At the PET-OMAD-S (machine-learned potential) level, Pd2S3 (space group R-3) (remark: without LO-TO splitting) shows a top zone-centre optical mode of 334 cm-1.
According to PET-OMAD-S (machine-learned potential), Zr2V2Ge3 (space group C2/m) (remark: without LO-TO splitting) has a top zone-centre optical mode of 316 cm-1.